First-principles data

| formula | space group | theory | result |
|---|---|---|---|
| hexagonal NaNbSeS | P63mc | r2SCAN meta-GGA | S quadrupolar coupling constant CQ (absolute value) 3.04 MHz; highest nuclear quadrupole resonance frequency of sulfur 1.52 MHz |
| tetragonal BaAu2GaGe | I-4m2 | r2SCAN meta-GGA | Ga quadrupolar coupling constant CQ (absolute value) 15.6 MHz; highest nuclear quadrupole resonance frequency of gallium 7.79 MHz; EFG Vzz (Ge) -6.56 ×10²¹ V/m²; Ge-site field-gradient asymmetry parameter 0.00; Ge quadrupolar coupling constant CQ (absolute value) 31.1 MHz; highest nuclear quadrupole resonance frequency of germanium 5.18 MHz |
| rhombohedral Sr6InCr(BO3)6 | R-3 | r2SCAN+U | In quadrupolar coupling constant CQ (absolute value) 67.0 MHz; highest nuclear quadrupole resonance frequency of indium 11.2 MHz; EFG Vzz (Cr) 0.96 ×10²¹ V/m²; Cr-site field-gradient asymmetry parameter 0.00; Cr quadrupolar coupling constant CQ (absolute value) 3.47 MHz; highest nuclear quadrupole resonance frequency of chromium 1.73 MHz |
| Pd8Ge2As | Immm | r2SCAN meta-GGA | As quadrupolar coupling constant CQ (absolute value) 43.5 MHz; highest nuclear quadrupole resonance frequency of arsenic 24.5 MHz |
| rhombohedral Li2BiPaO6 | R-3 | r2SCAN meta-GGA | Bi quadrupolar coupling constant CQ (absolute value) 25.7 MHz; highest nuclear quadrupole resonance frequency of bismuth 4.28 MHz; EFG Vzz (Pa) -43.0 ×10²¹ V/m²; Pa-site field-gradient asymmetry parameter 0.00; EFG Vzz (O) 9.29 ×10²¹ V/m²; O-site field-gradient asymmetry parameter 0.10 |
| orthorhombic Cs2RbMgF5 | Immm | r2SCAN meta-GGA | Rb quadrupolar coupling constant CQ (absolute value) 21.9 MHz; highest nuclear quadrupole resonance frequency of rubidium 11.0 MHz; EFG Vzz (Mg) 0.48 ×10²¹ V/m²; Mg-site field-gradient asymmetry parameter 0.32; Mg quadrupolar coupling constant CQ (absolute value) 2.30 MHz; highest nuclear quadrupole resonance frequency of magnesium 0.676 MHz |
| tetragonal SrZn4Si3 | P4/mmm | r2SCAN meta-GGA | Zn quadrupolar coupling constant CQ (absolute value) 4.75 MHz; highest nuclear quadrupole resonance frequency of zinc 1.32 MHz |
| hexagonal MnNb3S6 | P6322 | r2SCAN meta-GGA | S quadrupolar coupling constant CQ (absolute value) 4.93 MHz; highest nuclear quadrupole resonance frequency of sulfur 2.67 MHz |
| tetragonal Sr2Zn | I4/mmm | r2SCAN meta-GGA | Zn quadrupolar coupling constant CQ (absolute value) 0.674 MHz; highest nuclear quadrupole resonance frequency of zinc 0.202 MHz |
| monoclinic RbCoMoCl6 | C2 | r2SCAN+U+rVV10 | Co quadrupolar coupling constant CQ (absolute value) 84.3 MHz; highest nuclear quadrupole resonance frequency of cobalt 18.1 MHz; EFG Vzz (Mo) 0.74 ×10²¹ V/m²; Mo-site field-gradient asymmetry parameter 0.29; Mo quadrupolar coupling constant CQ (absolute value) 0.394 MHz; highest nuclear quadrupole resonance frequency of molybdenum 0.116 MHz |
| BaPt3GeP | Cmcm | r2SCAN meta-GGA | Ge quadrupolar coupling constant CQ (absolute value) 41.9 MHz; highest nuclear quadrupole resonance frequency of germanium 6.84 MHz; EFG Vzz (P) -4.15 ×10²¹ V/m²; P-site field-gradient asymmetry parameter 0.76 |
| tetragonal SrVO3 | I4/mcm | r2SCAN+U | V quadrupolar coupling constant CQ (absolute value) 3.84 MHz; highest nuclear quadrupole resonance frequency of vanadium 0.770 MHz |
| monoclinic Rb2BaZn2S4 | C2/m | r2SCAN+rVV10 | Ba quadrupolar coupling constant CQ (absolute value) 77.5 MHz; highest nuclear quadrupole resonance frequency of barium 42.7 MHz; EFG Vzz (Zn) -4.62 ×10²¹ V/m²; Zn-site field-gradient asymmetry parameter 0.14; Zn quadrupolar coupling constant CQ (absolute value) 13.6 MHz; highest nuclear quadrupole resonance frequency of zinc 4.08 MHz |
| Ba6Cu2N | P21/c | r2SCAN meta-GGA | N quadrupolar coupling constant CQ (absolute value) 0.267 MHz; highest nuclear quadrupole resonance frequency of nitrogen 0.246 MHz |
| orthorhombic Ta4NbRu | Cmmm | r2SCAN meta-GGA | Ru quadrupolar coupling constant CQ (absolute value) 53.2 MHz; highest nuclear quadrupole resonance frequency of ruthenium 15.4 MHz |
| tetragonal SrRuRhSb2 | I-4m2 | r2SCAN meta-GGA | Ru quadrupolar coupling constant CQ (absolute value) 33.0 MHz; highest nuclear quadrupole resonance frequency of ruthenium 9.90 MHz; EFG Vzz (Rh) -1.33 ×10²¹ V/m²; Rh-site field-gradient asymmetry parameter 0.00; EFG Vzz (Sb) 10.8 ×10²¹ V/m²; Sb-site field-gradient asymmetry parameter 0.61 |